Task: estimate the r²SCAN result for AlAgS₂ (P3m1, #156) (remark: no self-trapped carrier was found).
Answer: hole self-trapping energy 0.00 eV